Calculated properties

| formula | symmetry | system | theory | result |
|---|---|---|---|---|
| Sr₄PtAu | P4/mmm | - | HSE | bulk modulus K 29 GPa |
| PdCoO₂ delafossite | - | under 2.5 GPa | PBEsol+DMFT | largest lasting magnetic moment of any d shell in the paramagnetic regime 0.057 μB; largest instantaneous d-shell moment m_inst 1.029 μB; m*/m_band 1.218 |